With PET-OMat-S (machine-learned potential), we obtain for triclinic In$_{4}$NPAs$_{2}$ (space group P1, No. 1) (ordering with P1 symmetry, 50% of pairs unlike) a ΔE relative to the Cm ordered structure (46% unlike pairs) of -8.204 meV per atom.

Calculations on triclinic ordered In$_{0.25}$Ga$_{0.25}$Al$_{0.5}$Sb (space group P1, No. 1) (ordering with P1 symmetry, 50% of pairs unlike) with HSE06 hybrid DFT (remark: doubtful: it includes the strain energy of another functional's geometry) yield a ΔE relative to the Cm ordered structure (46% unlike pairs) of 0.532 meV per atom.

Calculations on triclinic ordered In$_{0.5}$Ga$_{0.25}$Al$_{0.25}$P (space group P1, No. 1) (ordering with Cm symmetry, 54% of pairs unlike) with PBE+D3(BJ) yield a ΔE relative to the Cm ordered structure (46% unlike pairs) of -12.43 meV per atom.